| compound | symmetry | case | method | remark | result |
|---|---|---|---|---|---|
| gas-phase reaction of Mo(CH2CHCHCH2)2 with H2O giving the oxidative-addition product MoH(CH2CHCHCH2)2(OH) | - | - | ωB97M-V//ωB97X-D3(BJ) | this method missed its lab check on activation energies | singlet TS enthalpy relative to isolated reactants (T = 298 K) 62.3 kJ mol⁻¹ |
| bare monoclinic-phase ZrO2 (-111) substrate | - | F atom (in F4W; bonded to W; one of 2 alike) of the adsorbed product of the step WF5* → WF4* + F* (earlier: WF6 dissociates at its bond to F), 0.75 nm⁻² coverage | HSE06 ΔSCF on r2SCAN+rVV10 geometries | its lab check passed, but had no case like this; the product may have lower forms | F 1s binding energy (referenced to the vacuum level of the adsorbate-free surface, calibrated to one measured line) 690.67 eV |
| gas-phase ligand exchange between SnCl2 and GeH4 to form SnHCl and GeH3Cl | - | - | ωB97M-V//ωB97X-D3(BJ) | not checked against measurements | ΔH_r(T = 298 K) 81.1 kJ mol⁻¹; Gibbs free energy of reaction at 100 °C and 1 bar 75.2 kJ mol⁻¹; Gibbs free energy of reaction at 200 °C and 1 bar 73.5 kJ mol⁻¹; Gibbs free energy of reaction at 300 °C and 1 bar 71.8 kJ mol⁻¹; Gibbs free energy of reaction at 400 °C and 1 bar 69.9 kJ mol⁻¹ |
| ferroelectric orthorhombic hafnium oxide | - | fluorine-fluorine pair (F_O–F_O), charge -1, spin 1/2, on the O site with 3 Hf at a mean 2.10 Å and the O site with 4 Hf at a mean 2.18 Å, about C1 symmetry, nucleus: Hf with 6 O at 2.13 to 2.23 Å and 1 F at 2.30 Å, 3.31 Å from the atom with the most spin | PBEsol on HSE06 geometries | this charge is never the stable one; the electron may be partly the host's own | net unpaired spin inside the atomic Voronoi polyhedron 0.088 electrons |
| a Ge dangling bond (backed by three Si) near the interface of SiO2 on relaxed Si0.75Ge0.25(001) | - | 0.5 Å into the Si0.75Ge0.25 from interface 2, total charge +1, reaction: Ge-H → bare Ge + H in a nearby bond | r²SCAN | one path at one site in one model; the same calculation in HSE06 missed its lab check | saddle-point energy relative to the isolated neutral passivated site and a hole at the top of the Si0.75Ge0.25 valence band 2.46 eV |
| amorphous gallium zinc oxide with an atomic Ga:Zn ratio of 1:5 | - | O atom (neighbours Zn at 1.83 Å (which has 4 O), Zn at 1.86 Å (4 O), Zn at 1.91 Å (4 O); 2.74 Å from the defect) at an O vacancy (charge +2; the missing O was bonded to 1 Ga and 2 Zn; nearest metals Ga at 2.4 Å, Zn at 2.7 Å, Zn at 2.7 Å, Zn at 2.7 Å and Zn at 2.8 Å), convolved with a 1 eV broadening function, energies calibrated on the observed peak of ZnO | r2SCAN with half a core hole | such values missed their lab check; a learned potential made the glass | O K-edge onset energy (σ = 0.25 Mb) 531.59 eV; O K-edge XAS intensity-weighted average energy (IWAE, 528–548 eV) 538.97 eV; O K-edge NEXAFS peak position (1st of 3) 536.6 eV; energy position of oxygen K-edge XANES peak 2 of 3 541.6 eV; photon energy at the 3rd of 3 O K-edge absorption maxima 546.6 eV |
| gaseous BCl2(OH2) | - | name: aquadichloroboron | binary-encounter-Bethe (BEB) theory on G0W0 levels//ωB97X-D3(BJ) | not checked against measurements | electron energy E_max at peak ionization cross section 70 eV |
| Ru(0001) + 1/4 ML O (hcp hollows, 2×2) | - | band of the bend of CH bonded to two C and Pt (the 7th highest in wavenumber of 7 such; 2 modes per cell) at the reacting site after the step Pt(MeCp)Me3 → Pt(MeCp)Me2* + Me*, 1.0 nm² per periodic cell | rev-vdW-DF2 | such values missed their lab check in r2SCAN+rVV10; the product may have lower forms | intensity-weighted average harmonic wavenumber 767 cm-1 |
| ZnInGaO4 | R3m | Sn on Zn's site, ordered model, charge +2, no free-carrier scattering, 1e20 defects/cm³ | r2SCAN + T-matrix and Boltzmann transport | this method missed its lab check on dopants that give free carriers; the defect's scattering is probably a little low; the real, disordered material conducts heat much less well | κ_ph(300 K) along c 15.8 W/mK |
| an extra Ir atom in amorphous Si4O5N2 | - | Fermi level at mid-gap | DD-PBE0 on r2SCAN geometries | not checked against measurements; a learned potential made the glass | lowest-energy charge state 0.00 e |
| Ir(111) with 0.25 ML of O in fcc hollows, (2×2) | - | band of the C-H stretch of CH bonded to two C and Ir (the lower in wavenumber of 2 such; one mode per cell) at the reacting site after the step RuCp2 → Ru(C5H5)* + C5H5*, 1.0 nm² per periodic cell | PBEsol | such values missed their lab check in r2SCAN+rVV10; the product may have lower forms | harmonic vibrational wavenumber ν̃ 3057 cm-1 |
| amorphous In-Ga oxide (In:Ga = 2:1) | - | metal atom (of those within 4 Å) whose 1s level changes most at interstitial H (charge +1) | r2SCAN ΔSCF | not checked against measurements; a learned potential made the glass; without the cell's charged background, about 0.2 eV higher per unit of positive charge; some sites include a lasting rearrangement of the glass | Ga 2p binding energy minus its mean value in the defect-free film (averaged over 14 Ga sites) 0.15 eV; minimum Ga 2p core-level binding-energy shift over 14 Ga sites (relative to the Ga mean in the defect-free film) -0.30 eV; Ga 2p core-level binding energy shift relative to the Ga average in the defect-free film (maximum over 14 sites where the atom is Ga) 0.35 eV; average Ga 2p chemical shift for gallium bonded to 4 O (7 sites, relative to the mean gallium binding energy in the defect-free film) 0.12 eV; average Ga 2p chemical shift for gallium bonded to 5 O (4 sites, relative to the mean gallium binding energy in the defect-free film) 0.17 eV; average Ga 2p chemical shift for gallium bonded to 6 O (3 sites, relative to the mean gallium binding energy in the defect-free film) 0.21 eV |
| complex of one oxygen vacancy and 2 hydrogen atoms near the interface of orthorhombic-phase Hf0.5Zr0.5O2(100) on amorphous Al2O3 | - | within non-crystalline Al2O3, 0.0 Å from interface no. 1 | HISS | one site in one model; a metastable level in HSE06; the glass itself may hold the carrier; the same calculation in HSE06 missed its lab check | ε(0/-1) above the valence band of orthorhombic-phase Hf0.5Zr0.5O2 5.96 eV; ε(-1/-2) above the valence band of orthorhombic-phase Hf0.5Zr0.5O2 6.02 eV |
| one Cd atom on free-standing graphene with a divacancy rebuilt as three pentagons and three heptagons | - | - | r2SCAN+rVV10 | this method missed its lab check | E_b at the lowest-energy site, relative to the free atom (positive = bound) 0.19 eV; penetration transition-state energy vs. free atom 6.74 eV; formation energy at the most stable site, referenced to bulk Cd 1.14 eV; energy of the penetration transition state referenced to bulk Cd 8.06 eV; energy of the lowest-energy site referenced to the adatom on the pristine sheet -0.01 eV; E_TS for penetration vs. adatom on the pristine sheet 6.91 eV |
| bond cleavage in SiH3CH3* giving SiH2CH3* + H* on Si-terminated C54-TiSi2(111) after preadsorption of 15.4 F atoms nm⁻² | - | slab cell with a surface area of 1.36 nm² | r2SCAN+rVV10//rev-vdW-DF2 | the same calculation in rev-vdW-DF2 missed its lab check on clean surfaces' barriers; the layer has a lower arrangement that the search missed; the surface itself rearranges; counts from the reactant's rearranged layer; the top may be too high, as its layer is in a higher form than the reactant's; may include a further rebuilding of the surface | E_a,app (from the gas-phase reactant) 1.85 eV |
| SiO2(101) (α-cristobalite, 4.9 single silanols/nm²) | - | band of the Si-O stretch of OH bonded to Si (mixed with the bend of OH bonded to Si; motion of the slab's own bonds; the lower in wavenumber of 2 such; one mode per cell) at the reacting site before the step Zr-O-H* + Hf(NMe2)4 → Zr-O-Hf(NMe2)3* + HNMe2 (earlier: ZrCl4 binds at O-H and loses Cl as HCl, then H2O replaces the grafted group's Cl with OH, releasing HCl (three times)), 1.6 nm² per periodic cell | r2SCAN+rVV10 | - | mean internuclear distance r of the bonds taking part in the stretch 1.614 Å; Cartesian force constant of the bonded pair projected onto the bond axis 28.0 eV/Å²; assigned motion's contribution to the vibrational band 47 % |
| AlI3 on Al3Ti(110) with Al termination and an Cl precoverage of 10.0 per nm² | - | slab cell with a surface area of 1.4 nm² | RPBE//rev-vdW-DF2 | the same calculation in rev-vdW-DF2 missed its lab check on clean surfaces; the surface itself rearranges; the layer has a lower arrangement that the search missed; may include a further rebuilding of the surface | ΔE_ads (negative for stable adsorption) 0.21 eV |
| Ta2N | P-31m | Sc migration by the vacancy mechanism, on Ta's site, paired with a vacancy of Ta, rich limits set by the pure elements or spontaneous vacancies, ignoring other compounds | optB86b-vdW on r2SCAN geometries | the same calculation in r2SCAN missed its lab check; diffusion in real samples may be far faster | activation energy for diffusion including vacancy formation in the tantalum-rich limit 6.31 eV; activation energy for diffusion including vacancy formation in the nitrogen-rich limit 4.76 eV |
| Pca2_1 Hf0.5Zr0.5O2(001) ferroelectric capacitor with RuAl(110) top and bottom electrodes in short circuit | - | 8 cation planes thick, ordered alloy, CsCl-type RuAl strained to fit the film, abrupt single-domain model, polarization counted from cubic fluorite, with 1/2 O added and 1/2 H added for each outermost cation at its top interface | LDA on r2SCAN+rVV10 geometries | not checked against measurements | difference in electron barrier height averaged over both contacts (upward minus downward polarisation) 0.08 eV; E_up − E_down per unit area -0.18 J/m² |
| SiH4 adsorbed on Si-terminated IrSi(011) (axes b < a < c) precovered with 4.4 PF3 per nm² | - | slab cell with a surface area of 1.57 nm² | optB88-vdW//rev-vdW-DF2 | the same calculation in rev-vdW-DF2 missed its lab check on clean surfaces | ΔE_ads (negative for stable adsorption) -0.34 eV |
| clean Ge(001)-2×1 | - | reaction Si2Cl6(g) → Si2Cl5* + Cl* (dissociative adsorption; the two halves go to facing atoms of two dimer rows) at whichever two nearby dimer atoms give the lowest path (bare Ge and bare Ge), 2.56 nm² cell | rev-vdW-DF2//r2SCAN+rVV10 | not checked against measurements | adsorption energy prior to reaction, negative for binding -0.59 eV; reaction energy ΔE, separated reactants → product -1.29 eV; E_rxn at the most stable site found (product vs. separated reactants) -1.69 eV |
| anatase titanium dioxide | - | manganese dopant on a titanium site, total magnetization (μB): 2 for q = +1, 3 for q = 0 | HSE06 + one-dimensional multiphonon theory | the same atoms are lower as another defect; the spin is unsure; may be a broken-symmetry spin state; the host also self-traps holes; from an extrapolated curve; such values missed their lab check badly, and real capture can be far faster | hole capture cross-section σ_p at 300 K via direct multiphonon emission, defect charge q = 0 before capture 1.5e-15 cm²; hole capture cross-section σ_p at 150 K via direct multiphonon emission, defect charge q = 0 before capture 1.6e-15 cm²; hole capture cross-section σ_p at 450 K via direct multiphonon emission, defect charge q = 0 before capture 1.5e-15 cm²; direct multiphonon hole capture coefficient at 300 K for the defect in charge state 0 1.4e-08 cm³/s; thermal activation energy of σ_p near 300 K, hole capture by the defect in charge state 0 0.00 eV |
| Ag (silver) | Fm-3m | Ag vacancy at the coherent (111) twin boundary | RPBE on rescaled r2SCAN geometries (VASP) | not checked against measurements | segregation energy at the site closest to the fault plane (negative = bound) 0.001 eV |
| InGaZnO4 (R3m) with [Sc_Zn] = 7.7×10²⁰ cm⁻³ (6.25% of all Zn sites) | - | Ga/Zn layer-ordered crystal, periodic neutral dopants, pristine r2SCAN cell, no SOC | LAK on r2SCAN geometries | not checked against measurements | shift of the valence band maximum on doping, referenced to the host atomic cores -0.072 eV; unfolded spectral weight of the valence band maximum 86 %; percentage contribution of scandium to the valence band maximum (VBM) 0.3 %; dopant-induced CB edge shift (host-core reference) 0.012 eV; remaining spectral weight at the bottom of the conduction band 99 %; Sc character of the CBM 0.4 % |